Simulation summary

When a C atom (bonded to 3 H and O; one of 3 alike) of intact adsorbed Si(nPr)(OMe)3 on bare TiN(100) surface (adsorbed at a surface density of 0.56 × 10¹⁴ per cm²) is calculated with r²SCAN ΔSCF on r²SCAN+rVV10 geometries (remark: not checked against measurements), the initial-state part of the C 1s shift (relative to C bonded to 3 H and O in gaseous Si(nPr)(OMe)3, a mean over 3 such atoms, after adding the adsorbate-free surface's work function) is 0.22 eV.
We ran r²SCAN ΔSCF on r²SCAN+rVV10 geometries on a C atom (in a molecule with no bond to the surface; bonded to 3 H and Ga; C-Ga 1.88 Å) of intact adsorbed GaMe3 on β-Si3N4 (10-10) surface without adsorbates (adsorbed at a surface density of 0.76 × 10¹⁴ per cm²) (remark: not checked against measurements; partly dissociated, with a bond stretched by over 18%; at best metastable, as a reacted form is lower) and found that its C 1s initial-state shift with respect to C bound to 3 H and Ga in the gas-phase GaMe3 molecule is 2.42 eV.